formula	space group	system	theory	result	measured
GaIn2O6Sc	R3	[11-20] axis strained uniaxially by -1.6%	GGA-PBE	lattice constant a 5.398 Å; lattice parameter c 14.44 Å; density ρ 6.092 g/cm^3; ⟨d_NN⟩ 2.040 Å; minimum first-shell coordination distance d_min of Ga 1.967 Å; maximum first-shell Ga–neighbour separation r_max 2.143 Å	-
sapphire (Al2O3)	-	-	GGA-PBEsol	lattice constant a 4.775 Å; lattice parameter c 13.01 Å; density ρ 3.954 g/cm^3; ⟨d_NN⟩ 1.862 Å; minimum nearest-neighbour distance for Al 1.862 Å	a = 4.759 Å (α (corundum)), density = 3.96 g/cm³ (hexagonal close-packed oxygen (corundum))
MoNbSe4	-	nanosheet	GGA-PBEsol	lattice constant a 3.354 Å; lattice constant b 5.804 Å; ⟨d_NN⟩ 2.539 Å; separation of the outermost nuclei along the surface normal 3.370 Å; minimum first-shell coordination distance d_min of Mo 2.531 Å; maximum first-shell Mo–neighbour separation r_max 2.539 Å	-
ordered Sn0.5Ge0.5Se	R-3m	biaxial ε_∥ = +2.4%, (0001) plane	GGA-PBE	lattice constant a 4.239 Å; lattice parameter c 19.92 Å; density ρ 5.614 g/cm^3; ⟨d_NN⟩ 2.927 Å; minimum first-shell coordination distance d_min of Sn 3.022 Å; maximum first-shell Sn–neighbour separation r_max 3.022 Å	-
NbO6Sr2Ti	P4/mmm	-	GGA-PBE	lattice constant a 4.007 Å; lattice parameter c 8.009 Å; density ρ 5.321 g/cm^3; ⟨d_NN⟩ 2.149 Å; minimum first-shell coordination distance d_min of Nb 2.003 Å; maximum first-shell Nb–neighbour separation r_max 2.011 Å	-
HgS	P3_121	under an applied pressure of 4 GPa	GGA-PBEsol	lattice constant a 3.812 Å; lattice parameter c 9.318 Å; density ρ 9.885 g/cm^3; (V − V_0)/V_0 -5.113 %	HgS (cinnabar, P3121) at ambient pressure: a = 4.15, c = 9.5 Å; HgS (α (red), P3121) at ambient pressure: density = 8.17 g/cm³
GeN4Si2	Pm	[010] axis strained uniaxially by +1.5%	GGA-PBE	lattice constant a 7.762 Å; lattice constant b 3.029 Å; lattice parameter c 7.794 Å; density ρ 3.855 g/cm^3; ⟨d_NN⟩ 1.760 Å; minimum first-shell coordination distance d_min of Ge 1.829 Å	-
ScInN2	R-3m	at 4 GPa	GGA-PBEsol	lattice constant a 3.228 Å; lattice parameter c 15.44 Å; density ρ 6.713 g/cm^3; ⟨d_NN⟩ 2.246 Å; minimum first-shell coordination distance d_min of N 2.227 Å; maximum first-shell N–neighbour separation r_max 2.304 Å	-
N3NbTa2	P-62m	under an applied pressure of 2 GPa	GGA-PBEsol	lattice constant a 5.172 Å; lattice parameter c 2.885 Å; density ρ 12.35 g/cm^3; ⟨d_NN⟩ 2.078 Å; minimum first-shell coordination distance d_min of Ta 2.145 Å; maximum first-shell Ta–neighbour separation r_max 2.145 Å	-
Ge2Sb2Te5	Cm	-	r²SCAN	lattice constant a 13.59 Å; lattice constant b 6.083 Å; lattice parameter c 9.586 Å; density ρ 5.954 g/cm^3; ⟨d_NN⟩ 2.817 Å; conventional-cell β 133.7 degrees	Ge2Sb2Te5 (trigonal, P-3m1): density = 6.441 g/cm³ (X-ray density)
Ba3O9Ti2Zr	Cmm2	biaxial ε_∥ = +1.6%, (100) plane	r²SCAN	lattice constant a 5.670 Å; lattice constant b 17.44 Å; lattice parameter c 4.238 Å; density ρ 5.889 g/cm^3; ⟨d_NN⟩ 2.125 Å; minimum first-shell coordination distance d_min of Zr 2.093 Å	-
ordered In0.5Ga0.5P0.5Sb0.5	R3m	[0001] axis strained uniaxially by +2.25%	GGA-PBEsol	lattice constant a 4.186 Å; lattice parameter c 21.60 Å; density ρ 5.126 g/cm^3; ⟨d_NN⟩ 2.564 Å; minimum first-shell coordination distance d_min of In 2.556 Å; maximum first-shell In–neighbour separation r_max 2.739 Å	-